ZrN (space group Immm), Hf at the Zr position ($\mathrm{Hf_{Zr}}$), biaxial ε$_{∥}$ = +3% on (110), 6.25% Hf / DFT (r2SCAN) / density of states within about 0.4 eV of the Fermi level 0.315 states/eV per atom
HfSnS$_{4}$, Cl at the S position ($\mathrm{Cl_{S}}$) (next to 2 Hf and 1 Sn) in a sheet, 4.17% Cl doping / DFT (PBEsol) / density of states within about 0.4 eV of the Fermi level 0.075 states/eV per atom
HfVN2 (space group P3m1), neutral V vacancy, under +2.4% of biaxial strain in the (0001) plane, 36-atom cell / WC / density of states within about 0.4 eV of the Fermi level 0.430 states/eV per atom
HfTi$_{2}$N$_{3}$ (space group P$\bar{3}$m1), neutral Hf vacancy ($\mathrm{V_{Hf}}$), calculated in a cell of 24 atoms / revPBE / density of states within about 0.4 eV of the Fermi level 0.355 states/eV per atom
Al$_{2}$NP (space group R$\bar{3}$m), neutral Al vacancy ($\mathrm{V_{Al}}$), calculated in a cell of 28 atoms / DFT (PBEsol) / density of states within about 0.4 eV of the Fermi level 0.154 states/eV per atom
CdI2-type PtSe$_{2}$, Sb at the Se position ($\mathrm{Sb_{Se}}$), doped at 1 in 18, biaxially strained by -2% in the (0001) plane / DFT-LDA (remark: doubtful: the average over energy may be far from the value at the Fermi level itself, and can even change the other way) / density of states within about 0.4 eV of the Fermi level 0.268 states/eV per atom
NiAs-type NiTe (space group P6$_{3}$/mmc), neutral Ni vacancy ($\mathrm{V_{Ni}}$), calculated in a cell of 32 atoms / DFT (PBEsol) / density of states within about 0.4 eV of the Fermi level 0.608 states/eV per atom
TaNb5N6 (space group P-6m2) / MS2 / density of states within about 0.4 eV of the Fermi level 0.120 states/eV per atom
TaWMo (space group I4mm), neutral Mo antisite on the W site ($\mathrm{Mo_{W}}$), calculated in a cell of 27 atoms / optB88-vdW / density of states within about 0.4 eV of the Fermi level 0.446 states/eV per atom
PtNi$_{3}$Si$_{4}$ (space group Pmc2$_{1}$) / DFT (PBEsol) / density of states within about 0.4 eV of the Fermi level 0.288 states/eV per atom
Co$_{2}$NiSi$_{6}$ (space group P$\bar{3}$m1), In at the Si position ($\mathrm{In_{Si}}$) (next to 1 Co and 3 Ni), 4.17% In doping / DFT-LDA / density of states within about 0.4 eV of the Fermi level 0.275 states/eV per atom
LuGa3 (space group Pm-3m) / DFT (PBEsol) (remark: doubtful: the k-mesh, or the interpolation on it, may be too coarse) / density of states within about 0.4 eV of the Fermi level 0.348 states/eV per atom
HfNb$_{3}$Ti$_{2}$C$_{6}$ (space group C2/m) / AM05 / density of states within about 0.4 eV of the Fermi level 0.305 states/eV per atom
Ti$_{3}$CN$_{2}$ (space group P$\bar{3}$m1), P at the N position ($\mathrm{P_{N}}$), 12.5% P doping / BLYP / density of states within about 0.4 eV of the Fermi level 0.391 states/eV per atom
BaCu (space group P63/mmc), Pd substituting for Cu (site 2 of 2), 25% Pd / vdW-DF-cx (remark: doubtful: the average over energy may be far from the value at the Fermi level itself, and can even change the other way) / density of states within about 0.4 eV of the Fermi level 0.632 states/eV per atom
Sn3CuO4 (space group P4mm), Al substituting for Cu, 1 in 4 / DFT (r2SCAN) / density of states within about 0.4 eV of the Fermi level 0.137 states/eV per atom
CSi$_{3}$ (space group P3m1), Al at the C position ($\mathrm{Al_{C}}$) (site 1 of 2), 1 of 8 replaced / SCAN / density of states within about 0.4 eV of the Fermi level 0.108 states/eV per atom
MnSb$_{4}$ (space group P$\bar{1}$) / DFT (r2SCAN) / density of states within about 0.4 eV of the Fermi level 0.424 states/eV per atom / spin polarisation near the Fermi level -13.11 % / largest spin moment on one atom 3.133 μB
MnPdGe (space group P$\bar{6}$2m) / DFT (r2SCAN) / density of states within about 0.4 eV of the Fermi level 0.349 states/eV per atom / spin polarisation near the Fermi level -7.83 % / largest spin moment on one atom 3.844 μB
RuCuAl (space group Fmmm) / DFT (PBE) / density of states within about 0.4 eV of the Fermi level 0.597 states/eV per atom
Ta2Si (space group I4/mcm), Hf substituting for Ta, 25% Hf / DFT (PBE) / density of states within about 0.4 eV of the Fermi level 0.558 states/eV per atom
TaSi3C4 (space group P3m1), Ga substituting for Si (site 2 of 3), 1 in 12 / DFT (PBE) (remark: doubtful) / density of states within about 0.4 eV of the Fermi level 0.235 states/eV per atom
Mg (space group Fm-3m), Ga substituting for Mg, 1 in 27 / DFT (r2SCAN) / density of states within about 0.4 eV of the Fermi level 0.407 states/eV per atom
CoNiSi$_{4}$ (space group P4/mmm), neutral Co antisite on the Ni site ($\mathrm{Co_{Ni}}$), calculated in a cell of 24 atoms / DFT-LDA / density of states within about 0.4 eV of the Fermi level 0.239 states/eV per atom
Co$_{2}$FeAl (space group Fm$\bar{3}$m), Ga at the Fe position ($\mathrm{Ga_{Fe}}$), 1 of 8 replaced / DFT-LDA / density of states within about 0.4 eV of the Fermi level 0.573 states/eV per atom / net spin moment of the cell 34.05 μB / largest spin moment on one atom 2.633 μB
Ta$_{2}$NbC$_{3}$ (space group I4/mmm), neutral Nb vacancy ($\mathrm{V_{Nb}}$), calculated in a cell of 30 atoms / DFT (PBEsol) / density of states within about 0.4 eV of the Fermi level 0.270 states/eV per atom
CdSnP2 (space group R3m), Te substituting for P (next to 3 Cd and 1 Sn), 25% Te / DFT (PBE) / density of states within about 0.4 eV of the Fermi level 0.271 states/eV per atom
Co$_{3}$NiSi$_{8}$ (space group Pm$\bar{3}$m), Zn at the Si position ($\mathrm{Zn_{Si}}$), 1 of 16 replaced / DFT (r2SCAN) / density of states within about 0.4 eV of the Fermi level 0.334 states/eV per atom
In$_{4}$BAs$_{2}$Sb$_{3}$ (space group Cm), neutral In antisite on the As site ($\mathrm{In_{As}}$) (site 2 of 2), calculated in a cell of 30 atoms / DFT (PBEsol) / density of states within about 0.4 eV of the Fermi level 0.246 states/eV per atom
Fe2AsI, Te substituting for As in a sheet, 25% Te / DFT (PBE) / density of states within about 0.4 eV of the Fermi level 0.621 states/eV per atom / spin polarisation near the Fermi level -17.87 % / net spin moment of the cell 22.32 μB / largest spin moment on one atom 2.695 μB
NbSiC$_{2}$ (space group R3m) / DFT (PBEsol) / density of states within about 0.4 eV of the Fermi level 0.402 states/eV per atom
Ti$_{5}$S$_{8}$ (space group C2/m), Cl at the S position ($\mathrm{Cl_{S}}$) (site 2 of 3), 1 of 16 replaced / DFT (PBEsol) / density of states within about 0.4 eV of the Fermi level 0.565 states/eV per atom